DFT results

formula; symmetry; functional; remark; bulk-to-shear modulus ratio; longitudinal sound velocity [km/s]; transverse sound velocity [km/s]; average speed of sound [km/s]; Debye temperature θD [K]; minimum lattice thermal conductivity [W m⁻¹ K⁻¹]
Ge2S5Sb2; P-3m1; r2SCAN+rVV10; -; 1.55; 3.51; 2.07; 2.29; 241; 0.53
GeN3Sc4; P63/mmc; DFT (r2SCAN); metallic, and in good metals electrons carry most of the heat; 1.35; 8.38; 5.12; 5.65; 710; 1.8
BiPd2Te2; P63/mmc; r2SCAN+rVV10; metallic, and in good metals electrons carry most of the heat; 2.65; 3.07; 1.54; 1.72; 178; 0.41
Ir9NiW2; P4/mmm; DFT (r2SCAN); metallic, and in good metals electrons carry most of the heat; 1.65; 5.47; 3.16; 3.51; 432; 1.1